Computed values

1. HfZr2N3 (I4/mmm, No. 139): DFT (PBE) electronic density of states near the Fermi level (within about 0.4 eV) 0.325 states/eV per atom
2. Si3C5, free-standing 2D crystal: CHGNet 0.3.0 (machine-learned potential) (remark: doubtful: the cell and its end members may not have kept one structure) ΔE_mix vs. isostructural 2D C and 2D Si 474.8 meV per atom
3. TaNbC2 (P4/mmm), (110) surface, 6.7 Å film: r2SCAN+rVV10 (remark: doubtful: it includes the strain energy of another functional's geometry) specific surface energy 1.83 J/m2
4. Sn2GeSi3N8 (Pm, No. 6), neutral H interstitial defect, 28-site supercell, all Δμ = 0 relative to the elemental phases: PET-OMat-S (machine-learned potential) E_form 0.19 eV
5. Pt2Bi3P (P2_1, No. 4): hybrid DFT (HSE06) calculated Eg 0.00 eV
6. CaMgO4(001) surface (P2_1/c, No. 14), film thickness 10.3 Å: DFT (PBEsol) valence band maximum below the vacuum level 4.57 eV
7. BiSbI5Br, free-standing 2D crystal: DFT (PBE) nearest-neighbor distance averaged over all atoms 2.994 Å, distance between the outermost atomic planes 3.679 Å, cell length a 7.635 Å, b 7.644 Å, average distance between I and its 2 nearest neighbours 3.086 Å, average distance between Br and its 2 nearest neighbours 2.898 Å
8. AlTaO4, thin (001)-oriented layer, roughly 10 Å in thickness, outermost O sites occupied by Se: DFT (PBEsol) electron affinity 4.89 eV
9. Al4P3As (Pm), neutral Al vacancy (site 8 of 8), 32-atom cell: DFT (PBEsol) (remark: doubtful) calculated width of the largest electronic gap close to EF 1.014 eV
10. ordered HgS0.8Se0.2 (I-4m2, No. 119): MACE-MPA-0+D3(BJ) (machine-learned potential) formation energy from the elements -0.20 eV atom⁻¹
11. CuHFCl (R3m), Co substituting for Cu, under -1% of biaxial strain in the (0001) plane (on the ordered crystal's own axes), 1 in 8: PBE0 (remark: doubtful) calculated width of the largest electronic gap close to EF 2.587 eV
12. PtNiSi2 (Pm), neutral Si vacancy (next to 2 Ni, 4 Pt and 4 Si), 24-atom cell: DFT (r2SCAN) electronic density of states near the Fermi level (within about 0.4 eV) 0.206 states/eV per atom
13. CdSiMoO6 (P312), neutral O vacancy, 27-atom cell: DFT (PBEsol) largest displacement of a host atom 0.427 Å
14. HfMo2Si6 (C222), (001) surface, 19.5 Å film: DFT (PBEsol) vacuum work function 4.30 eV
15. K4AgAuBi2 (C2/m): DFT (LDA) effective mass of electrons 0.36 m_0
16. half-Heusler ScNiSb(110) surface, film thickness 10.7 Å: DFT (LDA) (remark: doubtful: it includes the strain energy of another functional's geometry) specific surface energy 1.82 J/m2